We ran r2SCAN+rVV10 on In1 K9 N60 Rb10 [P1] and found that its ρ is 2.66 g/cm^3, its signed distance to the hull of all other phases (positive above) is 27 meV/atom and its crystal binding energy relative to isolated atoms is 4.04 eV atom⁻¹.
When Nb2 Se1 [C2/m] is calculated with r²SCAN, the ρ is 7.21 g/cm^3, the signed distance to the hull of all other phases (positive above) is 6 meV/atom, the crystal binding energy relative to isolated atoms is 5.75 eV atom⁻¹ and the D(E_F) is 0.48 per eV per atom.
We ran r2SCAN+rVV10 on Bi2 Sr5 Te2 [P21/c] and found that its ρ is 5.50 g/cm^3, its signed distance to the hull of all other phases (positive above) is 24 meV/atom and its crystal binding energy relative to isolated atoms is 3.73 eV atom⁻¹.
We ran r²SCAN on monoclinic digallium trisulfide and found that its ρ is 3.58 g/cm^3, its signed distance to the hull of all other phases (positive above) is -31 meV/atom and its crystal binding energy relative to isolated atoms is 3.72 eV atom⁻¹. When it is measured, the density is 3.7 g/cm³ (monoclinic, 298 K) and the cohesive energy is 3.92 eV per atom (heats of formation).
We ran r2SCAN+D4 on Y2O2(CO3) (yttrium dioxycarbonate) [C2/c] and found that its ρ is 4.65 g/cm^3 and its signed distance to the hull of all other phases (positive above) is -68 meV/atom.
When cubic antiperovskite Ba3BiN is calculated with r²SCAN, the ρ is 6.17 g/cm^3, the signed distance to the hull of all other phases (positive above) is 61 meV/atom and the crystal binding energy relative to isolated atoms is 3.61 eV atom⁻¹.
We ran r²SCAN on Heusler Pd2MnGe [Fm-3m] and found that its ρ is 9.55 g/cm^3, its signed distance to the hull of all other phases (positive above) is 63 meV/atom, its crystal binding energy relative to isolated atoms is 4.25 eV atom⁻¹ and its D(E_F) is 0.41 per eV per atom.
We ran r²SCAN on InGa2P3 [Cc] and found that its ρ is 4.38 g/cm^3 and its crystal binding energy relative to isolated atoms is 3.50 eV atom⁻¹.
When Cs1 Nb2 O4 [Pmmn] is calculated with r²SCAN, the ρ is 5.62 g/cm^3, the signed distance to the hull of all other phases (positive above) is 16 meV/atom, the crystal binding energy relative to isolated atoms is 6.13 eV atom⁻¹ and the D(E_F) is 0.20 per eV per atom.
When As3 Ge1 Na1 Si2 [P63/m] is calculated with r2SCAN+rVV10, the ρ is 3.22 g/cm^3, the signed distance to the hull of all other phases (positive above) is 29 meV/atom and the crystal binding energy relative to isolated atoms is 3.64 eV atom⁻¹.
When Cs3 S16 Sc8 Th3 [R-3m] is calculated with GGA-PBEsol, the ρ is 4.67 g/cm^3, the signed distance to the hull of all other phases (positive above) is 47 meV/atom and the D(E_F) is 0.41 per eV per atom.
When Mn2 Si1 Ta1 [Fm-3m] is calculated with r2SCAN+rVV10, the ρ is 10.76 g/cm^3, the signed distance to the hull of all other phases (positive above) is 151 meV/atom, the crystal binding energy relative to isolated atoms is 5.32 eV atom⁻¹ and the D(E_F) is 0.66 per eV per atom.
We ran r²SCAN on Ag8InAl6MoF32 [P-1] and found that its ρ is 5.15 g/cm^3, its signed distance to the hull of all other phases (positive above) is 63 meV/atom and its crystal binding energy relative to isolated atoms is 4.44 eV atom⁻¹.
When Bi1 F36 Na6 Nb5 [P1] is calculated with optB86b-vdW, the ρ is 3.53 g/cm^3 and the signed distance to the hull of all other phases (positive above) is 44 meV/atom.
We ran r²SCAN on ordered Mg0.5Zn0.5Rh2Te [P4mm] and found that its ρ is 7.88 g/cm^3, its signed distance to the hull of all other phases (positive above) is 85 meV/atom, its crystal binding energy relative to isolated atoms is 4.07 eV atom⁻¹ and its D(E_F) is 0.33 per eV per atom.
When Ba5 Bi6 F1 O17 Pb1 [P1] is calculated with r²SCAN, the ρ is 8.00 g/cm^3 and the crystal binding energy relative to isolated atoms is 4.45 eV atom⁻¹.
When B3 Br1 Na4 O12 Si3 [P-43n] is calculated with r2SCAN+rVV10, the ρ is 2.75 g/cm^3, the signed distance to the hull of all other phases (positive above) is 27 meV/atom and the crystal binding energy relative to isolated atoms is 5.85 eV atom⁻¹.
When Cs2 Hf2 O6 Pb1 [I4/mmm] is calculated with r²SCAN, the ρ is 7.56 g/cm^3, the signed distance to the hull of all other phases (positive above) is 75 meV/atom and the crystal binding energy relative to isolated atoms is 5.75 eV atom⁻¹.
We ran r²SCAN on F24 In3 Li2 Na1 Rh4 [R-3] and found that its ρ is 4.86 g/cm^3 and its signed distance to the hull of all other phases (positive above) is 15 meV/atom.
We ran r2SCAN+rVV10 on As2 Be1 Si1 [Pmc21] and found that its ρ is 4.14 g/cm^3, its signed distance to the hull of all other phases (positive above) is 16 meV/atom and its crystal binding energy relative to isolated atoms is 3.99 eV atom⁻¹.
When Cs1 O8 Pa3 [R-3m] is calculated with r2SCAN+rVV10, the ρ is 8.50 g/cm^3 and the crystal binding energy relative to isolated atoms is 7.32 eV atom⁻¹.
When ordered LaW0.5Mo0.5SbO6 [P21] is calculated with r²SCAN, the ρ is 6.05 g/cm^3, the signed distance to the hull of all other phases (positive above) is 61 meV/atom and the crystal binding energy relative to isolated atoms is 5.84 eV atom⁻¹.
We ran r²SCAN on Co1 Pt2 V1 [I4/mmm] and found that its ρ is 15.12 g/cm^3, its signed distance to the hull of all other phases (positive above) is 11 meV/atom, its crystal binding energy relative to isolated atoms is 5.64 eV atom⁻¹ and its D(E_F) is 0.59 per eV per atom.
We ran r²SCAN on Ir2 Ru1 Zn9 [P-3m1] and found that its ρ is 10.92 g/cm^3, its signed distance to the hull of all other phases (positive above) is 123 meV/atom, its crystal binding energy relative to isolated atoms is 2.94 eV atom⁻¹ and its D(E_F) is 0.39 per eV per atom.
We ran r²SCAN on powellite (calcium molybdenum oxide) and found that its ρ is 4.27 g/cm^3, its signed distance to the hull of all other phases (positive above) is -186 meV/atom and its crystal binding energy relative to isolated atoms is 5.93 eV atom⁻¹. As measured, it has a density of 4.35 g/cm³.
We ran r²SCAN on Nb13 O33 [C2] and found that its ρ is 4.50 g/cm^3, its signed distance to the hull of all other phases (positive above) is 32 meV/atom, its crystal binding energy relative to isolated atoms is 6.68 eV atom⁻¹ and its D(E_F) is 0.17 per eV per atom.
When Mg1 Pt4 Sn1 [I4/mmm] is calculated with GGA-PBEsol, the ρ is 14.54 g/cm^3, the signed distance to the hull of all other phases (positive above) is 155 meV/atom and the D(E_F) is 0.54 per eV per atom.
When Ru1 Tc1 V4 [Cmmm] is calculated with r²SCAN, the ρ is 8.38 g/cm^3, the crystal binding energy relative to isolated atoms is 5.60 eV atom⁻¹ and the D(E_F) is 0.593 per eV per atom.
When FeSb2 (iron diantimonide) [Pnnm] is calculated with r²SCAN, the ρ is 7.84 g/cm^3, the signed distance to the hull of all other phases (positive above) is 74 meV/atom, the crystal binding energy relative to isolated atoms is 3.18 eV atom⁻¹ and the D(E_F) is 0.29 per eV per atom. When FeSb2 (Pnnm) is measured, the density is 8.16 g/cm³ (loellingite, 298 K).
We ran r²SCAN on In2 Lu1 Ni1 [Cmcm] and found that its ρ is 9.70 g/cm^3, its signed distance to the hull of all other phases (positive above) is -4 meV/atom, its crystal binding energy relative to isolated atoms is 3.92 eV atom⁻¹ and its D(E_F) is 0.37 per eV per atom.
We ran r²SCAN on Co1 Hf2 Re1 [Fm-3m] and found that its ρ is 15.00 g/cm^3, its crystal binding energy relative to isolated atoms is 6.66 eV atom⁻¹ and its D(E_F) is 0.328 per eV per atom.
We ran r²SCAN on Ca1 Cu2 Ga5 [Immm] and found that its ρ is 6.29 g/cm^3, its signed distance to the hull of all other phases (positive above) is 34 meV/atom, its crystal binding energy relative to isolated atoms is 3.29 eV atom⁻¹ and its D(E_F) is 0.26 per eV per atom.